## isolated Mn adatom on Rh(110)
transition-state theory on r2SCAN+rVV10 with PBEsol's prefactor results
remark: this method missed its lab check on barriers; the slab's magnetism may be an artefact
per-path rate constant for hopping in the lowest-barrier direction at 25 °C: 2.1e+07 s⁻¹
per-path rate constant for hopping in the lowest-barrier direction at 100 °C: 2.2e+08 s⁻¹
per-path rate constant for hopping in the lowest-barrier direction at 250 °C: 3.2e+09 s⁻¹
per-path rate constant for hopping in the lowest-barrier direction at 400 °C: 1.4e+10 s⁻¹

## hexagonal Al3Ir (No. 194), defect formed when Cl substituted on the Ir site rearranges
LAK + defect scattering theory results
remark: not checked against measurements; the lattice has imaginary phonons in one or more functionals; may not be converged with the cell's size; a host atom left its site as it relaxed; may depend on the cell's size
Δρ0,avg/c in the dilute limit: 165 μΩ cm per at.%

## non-crystalline In–Ga–Zn oxide with [In]:[Ga]:[Zn] = 5:1:6, O atom (bonded to 4 Zn at 1.88 to 2.01 Å), pristine, quenched model 6
r2SCAN with semicore states results
remark: such values missed their lab check; a learned potential made the glass
C_Q(¹⁷O): 2.57 MHz

## bare Co(0001), surface Co atom (bonded to 9 Co, and to N of the adsorbate; 0.2 Å above the adsorbate-free surface's top heavy atom) beside reacted SiMe3(NHSiMe3) (split into C5H16NSi2 (on Co) and CH3 (on Co)), coverage 0.68 per nm²
PBEsol ΔSCF on r2SCAN+rVV10 geometries results
remark: its lab check passed, but had no case like this; its calibration, in a metal, may not carry over; other products may be lower; about the mean of a spin-split line
BE(Co 2p3/2) relative to the Fermi edge with single-line experimental calibration: 778.22 eV

## an extra Co atom in amorphous GeS2, charge +1, Fermi level at mid-gap, mean over cells' lowest sites
r2SCAN+rVV10 on r2SCAN geometries results
remark: not checked against measurements; a learned potential made the glass; the guest binds to a flaw of the glass in some cells; charge or spin leaves the guest in some cells
incorporation energy with respect to bulk Co: 0.30 eV
solution energy referenced to the isolated Co atom: -4.59 eV

## antipolar orthorhombic (Pbca) HfO2 with La on 6.25% of the cation sites and compensating vacancies on 1.56% of the O sites, clamped to the polar phase's (001) plane at -1% biaxial strain, in its own lowest orientation, one quasi-random Hf30La2O63 cell
HSE06 on r2SCAN+rVV10 geometries results
remark: not checked against measurements
total energy difference with respect to the Pca2_1 ferroelectric film: -13.4 meV per formula unit

## amorphous Zr2Al2O7, reaction Al-O + HCl → Al-Cl + H-O of one molecule with one Al-O bond, at one 2.08 Å bond picked as typical, with the attacked Al bonded to 5 O, and the leaving O to 2 Al and 2 Zr at angles of 91°, 94° and 109° to the bond
PBE0-D3(BJ) on r2SCAN+rVV10 geometries results
remark: the same calculation in r2SCAN+rVV10 missed its lab check on reaction energies; a learned potential made the glass; other bonds change too; the search is unsure in glasses with a metal; the molecule falls apart with no barrier
ΔE_rxn (vs. free molecule + empty glass, negative = favourable): 1.58 eV

## reaction Al(EtCp)(CH3)* → Al(CH3)* + (EtCp)* on Al-terminated NiAl(100)
r2SCAN+rVV10//rev-vdW-DF2 results
remark: the same calculation in rev-vdW-DF2 missed its lab check; an adsorbate's ring lies on the surface, and has nearly left its metal
Ea from the adsorbed reactant: 0.36 eV